ordered Si0.5Sn0.5 [I-4], biaxially strained by -0.8% in the (001) plane
functional: evGW@r²SCAN
computed band gap: 0.84 eV

MoRuCo [P6_3/mmc], +2.25% uniaxial deformation along [1-100]
functional: MACE-MPA-0 (machine-learned potential)
energy relative to the unstrained cell: 6.610 meV/atom
uniaxial stress, positive in tension: 6.838 GPa

PtZr3S6Se2 [R-3m], -0.8% uniaxial deformation along [0001]
functional: HSE
volume: 23.2 Å³ per atom

Mg6CuGa [Amm2], +1.5% [100]/[010] shear strain
functional: GGA-PBEsol
energy relative to the unstrained cell: 0.212 meV/atom
shear stress: 0.325 GPa